According to PBE, a (10-10)-oriented hexagonal BaTaS3 surface in P63/mmc (t_film = 6.0 Å) has a surface energy σ of 0.24 J/m².
According to PBEsol, a (11-20)-oriented film of ScBC (thickness ~7 Å, Y replacing the outermost Sc atoms) has a density of states within about 0.2 eV of the Fermi energy of 0.367 states/eV per atom.
At the r2SCAN+rVV10 level, a sheet of FeNbSe4 in Cm (1 layer) shows a total DOS at the Fermi energy of 0.234 states/eV per atom.
At the HSE06@PBE level, a (11-20)-oriented rhombohedral PbSnSSe surface in R3m (t_film = 4.2 Å) shows a theoretical VBM–CBM gap of 1.88 eV.
In the lab, AlN (P63mc) shows an electron affinity of 1.9 eV. According to LDA, a (001)-oriented cubic AlN surface in Fm-3m (t_film = 8.1 Å) has an electron affinity (EA) of 1.26 eV.
At the r²SCAN level, Ge substituting for Bi (next to 1 Al and 3 In) in InAlPBi in Pm (1 in 8) shows a length of lattice vector a of 6.193 Å, a length of lattice vector b of 4.230 Å, a length of lattice vector c of 8.528 Å, an average distance from the dopant site to its 4 nearest neighbors of 2.573 Å and a relative variation of the volume per atom of -1.998 %.
At the PBEsol level, an atomically thin sheet of GeTiO3 shows an electron affinity (EA) of 3.98 eV.
According to r²SCAN, a (110)-oriented orthorhombic YbH2 surface (t_film = 7.4 Å) (remark: 4f levels left out) has a theoretical lowest direct bandgap of 3.296 eV.